Formula & Space group & Case & Functional & Volume [Å³ per atom] \\
\hline
MoCr$_{2}$Ge (molybdenum chromium germanide) & Ama2, #40 & P = 9 GPa & SevenNet-0 (machine-learned potential) & 13 \\
intermetallic MgZrRuRh & P-42m, #111 & - & PET-MAD-S 1.6 (machine-learned potential) & 16 \\
PbGe$_{2}$SSe$_{2}$ & Imm2, #44 & - & DFT (PBEsol) & 23 \\
PtAu2InBi & P3m1 & - & MACE-MPA-0 (machine-learned potential) & 25 \\